With MACE-MPA-0 (machine-learned potential), we obtain for BaSiSO6 [F-43m] an E<sub>form</sub> of -1.38 eV/atom.

Calculations on AlNbAs<sub>2</sub>Cl<sub>2</sub> [P2/m] (8 GPa) with r2SCAN+D3(BJ) yield a maximum distance from Al to its first-shell neighbors of 2.507 Å and a volumetric strain of -13.63 %.

With PBE, we obtain for Rh<sub>4</sub>V<sub>3</sub>Ge<sub>6</sub> [I4/mmm] a volume per atom of 15.6 Å^3/atom.

With r2SCAN, we obtain for Chevrel-phase LiMo<sub>6</sub>Se<sub>8</sub> (remark: doubtful: it includes the strain energy of another functional's geometry) an E<sub>form</sub> of -0.68 eV/atom.

With SevenNet-l3i5 (machine-learned potential), we obtain for KLiTe [P4/nmm] ((001) in-plane biaxial strain of +2%, no out-of-plane cell relaxation) (remark: without LO-TO splitting) a maximum zone-center phonon frequency (no LO-TO splitting) of 270 cm-1.

Calculations on Ti4NbN5 [R-3m] (+3% uniaxial strain along [0001], other dimensions held) with SevenNet-0 (machine-learned potential) yield an E(ε) − E(0) of 9.912 meV per atom and a σ<sub>uniaxial</sub> (tensile > 0) of 10.84 GPa.

Calculations on FeCo<sub>2</sub> [C2/m] (-1.5% axial strain in the [001] direction) with PBEsol yield a density of states within about 0.2 eV of the Fermi energy of 0.928 states/eV per atom, a near-E<sub>F</sub> spin polarization of -45.72 %, a maximum spin magnetic moment on a single atom of 2.436 Bohr magnetons, an E(ε) − E(0) of 2.250 meV per atom and a σ<sub>uniaxial</sub> (tensile > 0) of -4.642 GPa.

Calculations on a two-dimensional structure of butter of arsenic (AsCl<sub>3</sub>) with GLLB-SC yield an orientationally averaged effective hole mass (harmonic average) of 2.915 mₑ.

With vdW-DF2, we obtain for FeCo<sub>2</sub>Ni<sub>4</sub>Cu [Pmm2] (remark: doubtful: it includes the strain energy of another functional's geometry) an E<sub>form</sub> of 0.11 eV/atom.

With PBE, we obtain for Al<sub>3</sub>SbAs<sub>2</sub> [P3m1] an orientationally averaged effective hole mass (harmonic average) of 0.219 mₑ, an arithmetic mean of the Voigt and Reuss shear moduli of 35.18 GPa, a polycrystalline Young's modulus (Hill) of 88.23 GPa, an elastic stiffness coefficient c<sub>11</sub> of 112.0 GPa and an elastic stiffness coefficient c<sub>12</sub> of 35.76 GPa.

Calculations on ordered SnS<sub>0.5</sub>Se<sub>1.5</sub> [P3m1] (-1% isotropic strain within the (0001) plane) with HSE06@PBE yield a calculated bandgap energy of 1.12 eV.

With RPBE, we obtain for CoNiB<sub>2</sub> [Amm2] a density of states within about 0.2 eV of the Fermi energy of 0.527 states/eV per atom and an average Fermi velocity of 3.221 10⁵ m/s.